Computed values

Ga2 In1 P3 (1 0 0) [C2/m, no. 12], 17.9 Å film; DFT (r2SCAN); conduction band minimum below the vacuum level 4.0 eV
ordered Cd₀.₇₅Zn₀.₂₅S₀.₇₅Se₀.₂₅ (0 1 0) [Cm, no. 8], 10.2 Å film; HISS; conduction band minimum below the vacuum level 3.7 eV
Ag1 Cl7 Cs2 (0 1 0) [I4/mmm, no. 139], 15.1 Å film; HISS; conduction band minimum below the vacuum level 5.9 eV
Ge6 Se8 Sn1 [R-3, no. 148], two-dimensional structure, 2 layers; hybrid DFT (HSE06); conduction band minimum below the vacuum level 4.6 eV
CaSbO4 [P-1], (110) surface, 11.4 Å film; DFT-PBEsol; conduction band minimum below the vacuum level 3.8 eV
ordered InP₀.₅As₀.₅ (1 0 0) [Pca2₁, no. 29], 10.9 Å film; DFT-PBEsol; conduction band minimum below the vacuum level 4.4 eV
ordered Mg₀.₅Hg₀.₅Te (1 1 0) [I-42d, no. 122], 13.7 Å film; rVV10; conduction band minimum below the vacuum level 4.2 eV
As1 In1 (0 0 1) [P4₂/mnm, no. 136], 8.6 Å film; hybrid DFT (HSE06); conduction band minimum below the vacuum level 4.1 eV [experiment: As1 In1 (zincblende, F-43m): electron affinity = 4.9 eV (298 K)]
Ba1 F6 Si1 (1 1 0) [Fm-3m, no. 225], 9.0 Å film; HSE12+SOC; conduction band minimum below the vacuum level 2.0 eV
Br3 Cs1 Ni1 (11-20) [P6₃/mmc, no. 194], 7.4 Å film; DFT-PBEsol; conduction band minimum below the vacuum level 4.3 eV
Sn2ZnO3 [Pmn21], sheet, 1 layer; HSE12; conduction band minimum below the vacuum level 2.6 eV
Ga1 In2 P1 Sb2 (11-20) [P3m1, no. 156], 8.7 Å film; TASK; conduction band minimum below the vacuum level 3.4 eV
Ga4AlAs5 [Cm], (010) surface, 6.0 Å film; DFT (LDA); conduction band minimum below the vacuum level 4.9 eV
Cd1 O2 Rb2 (0 0 1) [Pbcn, no. 60], 12.6 Å film; hybrid DFT (HSE06); conduction band minimum below the vacuum level 1.3 eV
ordered In₀.₅Ga₀.₅S₀.₅Se₀.₅ (1 0 0) [Pmn2₁, no. 31], 3.9 Å film; HLE16; conduction band minimum below the vacuum level 5.4 eV
Br3 Li1 Sn1 (0 1 0) [P2₁/m, no. 11], 4.3 Å film; MS2; conduction band minimum below the vacuum level 2.9 eV